Calculated properties

With TM, we obtain for Cl3 Cu1 F3 Li1 Sr1 [P1, triclinic] (remark: not the ground state) a magnetization M of 0.22 μ_B/atom.
Calculations on rubidium tetrachlorochromate(II) (Rb$_2$CrCl$_4$) [I4/mmm, tetragonal] with vdW-DF-cx yield a magnetization M of 0.57 μ_B/atom.
Calculations on As1 Nd1 O1 Ru1 [P4/nmm, tetragonal] with r2SCAN (remark: doubtful: the cell isn't fully relaxed) yield a magnetization M of 0.75 μ_B/atom.
Calculations on Ni3 Pt1 [R$\bar{3}$m, rhombohedral] with r2SCAN yield a magnetization M of 0.72 μ_B/atom. In experiments on Ni0.75Pt0.25 (alloy), the saturation moment per atom is 0.44 μB.
With TPSSh, we obtain for As2 Cu1 Mg2 O8 [P$\bar{1}$, triclinic] a magnetization M of 0.08 μ_B/atom.
Calculations on Fe1 Mn1 Zn4 [P4/mmm, tetragonal] with LDA yield a magnetization M of 0.84 μ_B/atom.
With r2SCAN, we obtain for Mn1 Ni4 Pt1 [Cmmm, orthorhombic] (-1.5% uniaxial strain along [100]) a magnetization M of 1.16 μ_B/atom.
With r2SCAN, we obtain for ZrTi2Co6Sn3 [Immm] a magnetization M of 0.50 μ_B/atom.